Computed values

Calculations on Li2MgZnSb2 [No. 115] with DFT (r2SCAN) yield a volume per atom of 22.8 Å³ per atom.